transfer of one hydrogen atom from Ir(CH₂CHCH₂)₃* to the surface, leaving Ir(CH₂CHCH₂)₂(CH₂CHCH)*, on IrAl(110) (Al/Ir-terminated, 2.8 preadsorbed CH₂CHCH₂/nm²), 1.79 nm² cell by rev-vdW-DF2 (remark: this method missed its lab check on clean surfaces' barriers; the clean surface was searched harder than the layer; it binds differently on the clean surface) → transition-state energy relative to that on the clean surface, both referenced to the gas phase 0.27 eV
Pt(CH₃)₂(ads) → Pt(CH₂)(CH₃)(ads) + H(ads) on Si-terminated PtSi(011) (axes b < a < c) by optB88-vdW//rev-vdW-DF2 (remark: this method puts whole depositions too far uphill; a pose with a barely broken bond is lower) → energy change of the surface reaction, each species adsorbed on its own -0.02 eV